Computed values

| crystal | system | functional | remark | total electron-impact ionization cross section at 50 eV [Å²] | total electron-impact ionization cross section at 70 eV [Å²] | total electron-impact ionization cross section at 100 eV [Å²] | total electron-impact ionization cross section at 200 eV [Å²] | total electron-impact ionization cross section at 500 eV [Å²] | total electron-impact ionization cross section at 1000 eV [Å²] |
|---|---|---|---|---|---|---|---|---|---|
| gaseous Cu(PMe3) | name: (trimethylphosphine)copper | binary-encounter-Bethe (BEB) theory on G0W0 levels//ωB97X-D3(BJ) | not checked against measurements | 17.5 | 18.2 | 17.8 | 14.6 | 9.07 | 5.70 |